{"formula": "wurtzite AlN", "sg": "P6₃mc, No. 186", "case": "sulfur substituting for nitrogen complexed with oxygen substituting for nitrogen (S_{N}–O_{N}), charge +1, spin 1/2, about C1 symmetry, nucleus: Al with 4 N at 1.87 to 1.89 Å, 5.01 Å from the atom with the most spin", "xc": "PBEsol on HSE06 geometries", "remark": "this charge is never the stable one", "²⁷Al CQ [MHz]": 1.47, "N↑ − N↓ in the atom's Voronoi cell [electrons]": 0.013}